Computed values

Q: What does PET-OMat-S (machine-learned potential) give for MoMn$_5$ [C2/m]?
A: The isotropic shear modulus μ (Hill approximation) is 54.21 GPa, the polycrystalline Young's modulus (Hill) is 145.1 GPa, the Poisson's ratio from the Hill-averaged bulk and shear moduli is 0.338, the longitudinal wave velocity of the polycrystalline aggregate is 5.108 km/s, the aggregate shear-wave velocity V$_S$ is 2.526 km/s and the Θ$_D$ (elastic) is 368.0 K.

Task: estimate the Stillinger-Weber (force field) result for Cd$_6$S$_5$Se [C222].
Answer: isotropic shear modulus μ (Hill approximation) 39.63 GPa, polycrystalline Young's modulus (Hill) 97.35 GPa, Poisson's ratio from the Hill-averaged bulk and shear moduli 0.228, longitudinal wave velocity of the polycrystalline aggregate 4.745 km/s, aggregate shear-wave velocity V$_S$ 2.816 km/s and Θ$_D$ (elastic) 316.2 K

Task: estimate the MACE-MPA-0 (machine-learned potential) result for TlLiCa$_3$O$_4$ [Cm].
Answer: isotropic shear modulus μ (Hill approximation) 22.32 GPa, polycrystalline Young's modulus (Hill) 55.16 GPa, Poisson's ratio from the Hill-averaged bulk and shear moduli 0.236, longitudinal wave velocity of the polycrystalline aggregate 3.900 km/s, aggregate shear-wave velocity V$_S$ 2.293 km/s and Θ$_D$ (elastic) 293.2 K

Task: estimate the Stillinger-Weber (force field) result for Zn$_3$HgSSe$_2$Te [Pmm2].
Answer: isotropic shear modulus μ (Hill approximation) 30.09 GPa, polycrystalline Young's modulus (Hill) 79.28 GPa, highest zone-center phonon frequency of the computed cell 416.6 cm⁻¹, mixing energy relative to Hg$_4$SSe$_2$Te and Zn$_4$SSe$_2$Te in the Pmm2 structure 7.941 meV per atom, Poisson's ratio from the Hill-averaged bulk and shear moduli 0.317 and longitudinal wave velocity of the polycrystalline aggregate 4.337 km/s

Q: What does DFT (PBEsol) give for YScN$_2$ [Cmmm]?
A: The isotropic shear modulus μ (Hill approximation) is 137.2 GPa, the polycrystalline Young's modulus (Hill) is 330.6 GPa, the Poisson's ratio from the Hill-averaged bulk and shear moduli is 0.205, the longitudinal wave velocity of the polycrystalline aggregate is 8.389 km/s, the aggregate shear-wave velocity V$_S$ is 5.110 km/s and the Θ$_D$ (elastic) is 718.5 K.

Q: What does MACE-MPA-0 (machine-learned potential) give for Pt$_4$AgTi$_4$Cu [Pmm2]?
A: The isotropic shear modulus μ (Hill approximation) is 55.75 GPa, the polycrystalline Young's modulus (Hill) is 150.7 GPa, the highest zone-center phonon frequency of the computed cell is 240.8 cm⁻¹, the Poisson's ratio from the Hill-averaged bulk and shear moduli is 0.352, the longitudinal wave velocity of the polycrystalline aggregate is 4.474 km/s and the aggregate shear-wave velocity V$_S$ is 2.138 km/s.

Q: What does DFT (PBEsol) give for GeSiO$_4$ [Cmmm]?
A: The isotropic shear modulus μ (Hill approximation) is 167.0 GPa, the polycrystalline Young's modulus (Hill) is 413.4 GPa, the Poisson's ratio from the Hill-averaged bulk and shear moduli is 0.238, the longitudinal wave velocity of the polycrystalline aggregate is 9.580 km/s and the aggregate shear-wave velocity V$_S$ is 5.621 km/s.

Q: What does PET-OMat-S (machine-learned potential) give for Mg$_2$Hg$_2$S$_3$Se [R3m]?
A: The isotropic shear modulus μ (Hill approximation) is 16.61 GPa, the polycrystalline Young's modulus (Hill) is 44.81 GPa, the elastic constant C$_{11}$ is 77.57 GPa, the elastic constant C$_{12}$ is 38.89 GPa, the elastic constant C$_{13}$ is 32.85 GPa and the elastic constant C$_{33}$ is 79.69 GPa.

Q: What does PET-OMAD-S (machine-learned potential) give for Sc$_2$AsSe [P4/mmm]?
A: The isotropic shear modulus μ (Hill approximation) is 52.11 GPa, the polycrystalline Young's modulus (Hill) is 131.5 GPa, the elastic constant C$_{11}$ is 153.0 GPa, the elastic constant C$_{12}$ is 92.67 GPa, the elastic constant C$_{13}$ is 27.99 GPa and the elastic constant C$_{33}$ is 224.0 GPa.

Task: estimate the HISS result for MgLiCuZn [F$\bar{4}$3m].
Answer: isotropic shear modulus μ (Hill approximation) 19.46 GPa, polycrystalline Young's modulus (Hill) 51.59 GPa, elastic constant C$_{11}$ 55.71 GPa, elastic constant C$_{12}$ 45.91 GPa, elastic constant C$_{44}$ 44.10 GPa and Poisson's ratio from the Hill-averaged bulk and shear moduli 0.325

Task: estimate the PET-OMAD-S (machine-learned potential) result for BaMoO4 [I41/amd].
Answer: isotropic shear modulus μ (Hill approximation) 12.92 GPa, polycrystalline Young's modulus (Hill) 35.89 GPa, energy relative to the I41/a phase 22.66 meV per atom, Poisson's ratio from the Hill-averaged bulk and shear moduli 0.389, longitudinal wave velocity of the polycrystalline aggregate 4.044 km/s and aggregate shear-wave velocity V$_S$ 1.722 km/s

Q: What does PET-OMAD-S (machine-learned potential) give for PtPdSn4 [P4/mmm]?
A: The isotropic shear modulus μ (Hill approximation) is 12.88 GPa, the polycrystalline Young's modulus (Hill) is 36.92 GPa, the elastic constant C$_{11}$ is 109.5 GPa, the elastic constant C$_{12}$ is 90.79 GPa, the elastic constant C$_{13}$ is 76.68 GPa and the elastic constant C$_{33}$ is 117.9 GPa.

Q: What does PET-OMAD-S (machine-learned potential) give for Tl$_2$SnHg$_2$Te$_4$ [C2/m]?
A: The isotropic shear modulus μ (Hill approximation) is 11.85 GPa, the polycrystalline Young's modulus (Hill) is 30.77 GPa, the Poisson's ratio from the Hill-averaged bulk and shear moduli is 0.298, the longitudinal wave velocity of the polycrystalline aggregate is 2.204 km/s, the aggregate shear-wave velocity V$_S$ is 1.183 km/s and the Θ$_D$ (elastic) is 124.7 K.

Q: What does DFT-LDA give for BaSrCl$_4$ [P4/nmm] (m/n superlattice, m = 2, n = 2)?
A: The isotropic shear modulus μ (Hill approximation) is 14.39 GPa, the polycrystalline Young's modulus (Hill) is 38.84 GPa, the Poisson's ratio from the Hill-averaged bulk and shear moduli is 0.349, the longitudinal wave velocity of the polycrystalline aggregate is 4.171 km/s, the aggregate shear-wave velocity V$_S$ is 2.006 km/s and the Θ$_D$ (elastic) is 220.1 K.

Task: estimate the PET-OMAD-S (machine-learned potential) result for Ti$_2$SiGe [P2/m].
Answer: isotropic shear modulus μ (Hill approximation) 39.15 GPa, polycrystalline Young's modulus (Hill) 106.4 GPa, Poisson's ratio from the Hill-averaged bulk and shear moduli 0.359, longitudinal wave velocity of the polycrystalline aggregate 5.684 km/s, aggregate shear-wave velocity V$_S$ 2.665 km/s and Θ$_D$ (elastic) 363.8 K

Task: estimate the PET-OMAD-S (machine-learned potential) result for Y$_2$CSe [P6$_3$/mmc].
Answer: isotropic shear modulus μ (Hill approximation) 68.45 GPa, polycrystalline Young's modulus (Hill) 167.3 GPa, elastic constant C$_{11}$ 180.5 GPa, elastic constant C$_{12}$ 50.32 GPa, elastic constant C$_{13}$ 60.44 GPa and elastic constant C$_{33}$ 200.8 GPa

Q: What does PET-OMat-S (machine-learned potential) give for CaSn$_2$Te$_3$ [P$\bar{3}$m1]?
A: The isotropic shear modulus μ (Hill approximation) is 22.62 GPa, the polycrystalline Young's modulus (Hill) is 56.81 GPa, the elastic constant C$_{11}$ is 66.06 GPa, the elastic constant C$_{12}$ is 19.32 GPa, the elastic constant C$_{13}$ is 29.83 GPa and the elastic constant C$_{33}$ is 59.01 GPa.

Task: estimate the PET-OMat-S (machine-learned potential) result for Ca$_2$PdInN [P4/mmm].
Answer: isotropic shear modulus μ (Hill approximation) 33.14 GPa, polycrystalline Young's modulus (Hill) 85.06 GPa, elastic constant C$_{11}$ 116.6 GPa, elastic constant C$_{12}$ 13.48 GPa, elastic constant C$_{13}$ 54.35 GPa and elastic constant C$_{33}$ 128.2 GPa

Q: What does MACE-MPA-0 (machine-learned potential) give for InGa5NPBi4 [Pmm2]?
A: The isotropic shear modulus μ (Hill approximation) is 18.64 GPa, the polycrystalline Young's modulus (Hill) is 49.47 GPa, the Poisson's ratio from the Hill-averaged bulk and shear moduli is 0.327, the longitudinal wave velocity of the polycrystalline aggregate is 3.230 km/s, the aggregate shear-wave velocity V$_S$ is 1.637 km/s and the Θ$_D$ (elastic) is 182.7 K.

Task: estimate the PET-MAD-S 1.6+D3(BJ) (machine-learned potential) result for In$_3$P$_2$Sb [P$\bar{4}$m2].
Answer: isotropic shear modulus μ (Hill approximation) 26.35 GPa, polycrystalline Young's modulus (Hill) 68.76 GPa, elastic constant C$_{11}$ 99.80 GPa, elastic constant C$_{12}$ 29.74 GPa, elastic constant C$_{13}$ 47.20 GPa and elastic constant C$_{33}$ 81.05 GPa

Task: estimate the PET-OMat-S (machine-learned potential) result for CsSbI$_6$ [R$\bar{3}$m].
Answer: isotropic shear modulus μ (Hill approximation) 4.40 GPa, polycrystalline Young's modulus (Hill) 11.33 GPa, Poisson's ratio from the Hill-averaged bulk and shear moduli 0.288, longitudinal wave velocity of the polycrystalline aggregate 1.822 km/s, aggregate shear-wave velocity V$_S$ 0.994 km/s and Θ$_D$ (elastic) 91.20 K

Q: What does MACE-MPA-0 (machine-learned potential) give for SrH$_4$O$_2$Br$_2$ [C2/m] (remark: doubtful: it relaxed to a cell whose proportions differ from the given one's by over 8%)?
A: The isotropic shear modulus μ (Hill approximation) is 5.07 GPa, the polycrystalline Young's modulus (Hill) is 13.84 GPa, the Poisson's ratio from the Hill-averaged bulk and shear moduli is 0.366, the longitudinal wave velocity of the polycrystalline aggregate is 3.106 km/s, the aggregate shear-wave velocity V$_S$ is 1.430 km/s and the Θ$_D$ (elastic) is 173.6 K.

Task: estimate the MACE-MPA-0 (machine-learned potential) result for W$_4$TaN$_5$ [P$\bar{6}$m2].
Answer: isotropic shear modulus μ (Hill approximation) 176.3 GPa, polycrystalline Young's modulus (Hill) 466.8 GPa, elastic constant C$_{11}$ 687.6 GPa, elastic constant C$_{12}$ 355.5 GPa, elastic constant C$_{13}$ 270.9 GPa and elastic constant C$_{33}$ 795.8 GPa

Q: What does PET-OMAD-S (machine-learned potential) give for IrCuZnAl [I$\bar{4}$m2]?
A: The isotropic shear modulus μ (Hill approximation) is 70.89 GPa, the polycrystalline Young's modulus (Hill) is 186.7 GPa, the elastic constant C$_{11}$ is 267.2 GPa, the elastic constant C$_{12}$ is 90.53 GPa, the elastic constant C$_{13}$ is 146.8 GPa and the elastic constant C$_{33}$ is 230.6 GPa.